## SiO₂ (amorphous), reaction Si-O + HF → Si-F + H-O of one molecule with one Si-O bond, 3 typical bonds, averaged
r2SCAN on r2SCAN+rVV10 geometries results
remark: the same calculation in r2SCAN+rVV10 missed its lab check on reaction energies; a learned potential made the glass
energy of the product minus that of the free molecule plus the empty glass: 0.37 eV

## amorphous HfO₂ surface with an OH density of 6.7 nm⁻², reaction O-[C4H12NSi]* + MoCl5 → O-MoCl4* + [C4H12NSi]Cl at a full inhibitor layer of bis(dimethylamino)dimethylsilane (bound by SiMe2(NMe2)2 + H* → SiC4H12N* + C2H7N; 1.7 per nm²), A = 1.19 nm² per cell
r2SCAN+rVV10 results
remark: not checked against measurements; one patch of a glass that a learned potential made; other bonds change too
ΔE_rxn (separated reactants → adsorbed products): -1.22 eV
ΔE_rxn (separated reactants → separated products): -0.47 eV

## reaction Mo((CH3)3CN)2(N(CH3)2)(NH2)* → Mo((CH3)3CN)2(NH2)* + N(CH3)2* on Mo/N-terminated β-Mo2N(001)
rev-vdW-DF2 results
remark: this method puts whole depositions too far uphill; the program warned about an electronic state
ΔE_rxn (species adsorbed separately): 0.66 eV

## elementary step C₂H₅* → C₂H₄* + H* on Si-terminated MoSi₂(10-11) (hexagonal phase)
RPBE//rev-vdW-DF2 results
remark: not checked against measurements
ΔE_rxn (species adsorbed separately): 0.01 eV

## amorphous Si3N4 with 4.3 NH2 and 4.3 NH per nm², reaction N-H* + HfCl4 → N-HfCl3* + HCl at a full inhibitor layer of butylamine (bound by BuNH2 → C4H11N*; 1.7 per nm²), less one molecule per cell,, 1.16 nm² cell
optB88-vdW//r2SCAN+rVV10 results
remark: not checked against measurements; its edge-sharing tetrahedra may be unusually reactive; one patch of a glass that a learned potential made; the slab has a lower form
ΔE_rxn (separated reactants → separated products): -0.92 eV

## reaction Ti(N(CH3)2)Cp(NH)* → TiCp(NH)* + N(CH3)2* on N/Ti-terminated TiN(100)
optB88-vdW//rev-vdW-DF2 results
remark: this method puts whole depositions too far uphill
ΔE_rxn (species adsorbed separately): 1.28 eV

## silicon-rich hydrogenated amorphous silicon nitride (SiN:H) with 13% H (modelled as Si52N56H16), reaction Si-H + HF → Si-F + H2 of one molecule with one Si-H bond, at one 1.49 Å bond picked for a low transition state, with the attacked Si bonded to 1 H, 2 N and 1 Si, and the leaving H to 1 Si
r2SCAN on r2SCAN+rVV10 geometries results
remark: the same calculation in r2SCAN+rVV10 missed its lab check on reaction energies; the glass is a bond-switching model
reaction energy (relative to the gas-phase molecule and pristine glass, by-product in the gas phase, negative if exothermic): -1.47 eV

## amorphous MoO₃ with 4.1 OH/nm² (model of the native oxide on Mo), reaction [C4H9O3P]H* + MoO2Cl2 → [C4H9O3P]MoO2Cl* + HCl at a full inhibitor layer of butylphosphonic acid (bound by BuPO3H2 + OH* → PC4H10O3* + H2O; 3.4 per nm²), A = 1.46 nm² per cell
rev-vdW-DF2//r2SCAN+rVV10 results
remark: not checked against measurements; a chelated product may be lower; one patch of a glass that a learned potential made
ΔE_rxn (separated reactants → adsorbed products): -0.30 eV
ΔE_rxn (separated reactants → separated products): -0.06 eV

## CH₃C(C)CHC(C)CH₃(a) → CH₃C(C)CH(a) + CH₃CC(a) on nitrogen-precovered ruthenium (0001) at 3.9 N nm⁻², in-plane cell area 1.02 nm²
RPBE//rev-vdW-DF2 results
remark: not checked against measurements; the layer rearranges into a higher form than its reference, and a lower one may exist; the search may have missed a lower arrangement of the layer
ΔE_rxn (species adsorbed separately): 0.71 eV

## Si₂₇C₁₈O₄₅H₅₄ model of organosilicate glass (SiCOH) with a methyl-to-silicon ratio of 2:3, reaction Si-CH3 + HBr → Si-Br + CH4 of one molecule with one Si-CH3 bond, minimum over the sampled bonds of this type
r2SCAN on r2SCAN+rVV10 geometries results
remark: the same calculation in r2SCAN+rVV10 missed its lab check on reaction energies; the glass is a bond-switching model
reaction energy (relative to the gas-phase molecule and pristine glass, by-product in the gas phase, negative if exothermic): -1.07 eV

## reaction Ru(EtCp)* → Ru* + (EtCp)* on Ru/Si-terminated CsCl-type RuSi(110)
optB88-vdW//rev-vdW-DF2 results
remark: this method puts whole depositions too far uphill
ΔE_rxn (species adsorbed separately): 1.69 eV

## Si(111):H with one H per top Si, etch step (*Si)3SiH + Br2(g) → (*Si)2SiHBr + *SiBr (Br2 breaking the Si-Si back bond), surface area of 1.15 nm² per cell
RPBE//r2SCAN+rVV10 results
remark: not checked against measurements; a ligand bridges two atoms, which the equation doesn't show; other bonds change too
energy of reaction, separated reactants to product: 0.92 eV

## surface reaction CH₃C(C)CH₃* + O* ⟶ CH₃C(C)CH₂* + OH* on the Mo(110) slab
r2SCAN+rVV10//rev-vdW-DF2 results
remark: not checked against measurements
ΔE_rxn (species adsorbed separately): 0.39 eV

## a-SiCN:H with 21 at.% H (modeled as Si₄₆N₃₂C₂₆H₂₈), reaction Si-H + H2O → Si-OH + H2 of one molecule with one Si-H bond, one representative 1.46 Å bond, attacked Si coordinated by 1 H and 3 N, leaving H by 1 Si
PBE0-D3(BJ) on r2SCAN+rVV10 geometries results
remark: the same calculation in r2SCAN+rVV10 missed its lab check on reaction energies; the glass is a bond-switching model; this glass's gap and easiest reactions may be those of defects
reaction energy (relative to the gas-phase molecule and pristine glass, by-product in the gas phase, negative if exothermic): -0.70 eV

## Cu2O(100) with 5.6 bridging OH per nm² (a model of copper's native oxide), reaction RuCpEt(CO)2 → Ru(C5H5)Et(CO)* + CO (RuCpEt(CO)2 = dicarbonyl(cyclopentadienyl)(ethyl)ruthenium), 1.43 nm² cell
HSE06-D3(BJ)//r2SCAN+rVV10 results
remark: not checked against measurements
ΔE_rxn (separated reactants → adsorbed products): 0.32 eV
ΔE_rxn (separated reactants → separated products): 0.68 eV
product desorption energy: 0.36 eV

## the reaction SiClF* → SiCl* + F* on Si-terminated TaSi2(10-12)
r2SCAN+rVV10//rev-vdW-DF2 results
remark: not checked against measurements
ΔE_rxn (species adsorbed separately): -0.28 eV

## Si₂₂C₂₂O₃₃H₆₆ model of organosilicate glass (SiCOH) with a methyl-to-silicon ratio of 1, reaction Si-O + HF → Si-F + H-O of one molecule with one Si-O bond, single site chosen for a low-energy transition state: bond length 1.64 Å, Si under attack with 2 O and 2 C neighbors, departing O with 2 Si neighbors and a bond angle of 137°
PBE0-D3(BJ) on r2SCAN+rVV10 geometries results
remark: the same calculation in r2SCAN+rVV10 missed its lab check on reaction energies; the glass is a bond-switching model
energy of the product minus that of the free molecule plus the empty glass: -0.18 eV

## the reaction Co(CO)* → Co* + CO* on Si-terminated CoSi2(111) precovered with 8.1 O per nm², 1.12 nm² cell
RPBE//rev-vdW-DF2 results
remark: this method puts whole depositions too far uphill; the surface itself rearranges; the layer rearranges into a lower form than its reference; an adsorbed state may be short-lived; the layer has a lower arrangement that the search missed; the search may have missed a lower arrangement of the layer; may include a further rebuilding of the surface
ΔE_rxn (species adsorbed separately): -0.32 eV

## the reaction CH4* → CH3* + H* on Rh(211)
RPBE//rev-vdW-DF2 results
remark: not checked against measurements
ΔE_rxn (species adsorbed separately): -0.08 eV

## Ti(0001) with 0.8 Br/nm² on the terrace, etch step *TiBr2 + *Br → TiBr3(g) (the Ti is an adatom, and takes Br from the terrace), surface area of 1.19 nm² per cell
r2SCAN+rVV10 results
remark: not checked against measurements; r2SCAN+rVV10's magnetism here may be an artefact
ΔE_r to the lowest-energy adsorbed product found: 0.32 eV

## amorphous Al₂O₃ surface with an OH density of 7.2 nm⁻², reaction [C2H5O]* + MoOCl4 → Cl* + [C2H5O]MoOCl3 at a full inhibitor layer of ethanol (bound by EtOH + OH* → C2H5O* + H2O; 5.4 per nm²), less one molecule per cell,, A = 1.11 nm² per cell
HSE06-D3(BJ)//r2SCAN+rVV10 results
remark: not checked against measurements; one patch of a glass that a learned potential made; the slab has a lower form
ΔE_rxn (separated reactants → separated products): 0.36 eV

## Si₀.₅Ge₀.₅(100)-(2×1), with one F on each dimer atom, etch step (*Ge)SiF3 + *Ge-F → *Ge + *Ge + SiF4(g) (SiF4 leaving, with a neighbour's F; once the site has reacted with 2 F2), initial bond lengths at one Si site: Si–F 1.56, 1.59, 1.59 Å, Si–Ge 2.36 Å, cell area 1.22 nm²
r2SCAN+rVV10 results
remark: this method missed its lab check on desorption; one random arrangement of the alloy
ΔE_rxn (to separated products): -0.21 eV
desorption energy (E_des) of the gas-phase product: 0.51 eV

## H abstraction from SiH₂N(C(CH₃)(NCH₃))(CH₃)* by the Si-terminated IrSi(011) surface (lattice constants b < a < c) to give SiHN(C(CH₃)(NCH₃))(CH₃)* and H*
rev-vdW-DF2 results
remark: not checked against measurements
ΔE_rxn (species adsorbed separately): -0.44 eV

## the reaction MoO2Cl2* + Si* → MoO2Cl* + SiCl* on Si-terminated Mo3Si(110)
RPBE//rev-vdW-DF2 results
remark: this method puts whole depositions too far uphill
ΔE_rxn (species adsorbed separately): -0.71 eV